Computed values

At the RPBE level, Al substituting for Ta at the (10-12) twin boundary in WC-type TaN (one solute atom per 0.69 nm²) (remark: not checked against measurements) shows an E_seg at the most stable segregation site, relative to a substitutional site in bulk TaN (negative if bound) of -1.07 eV.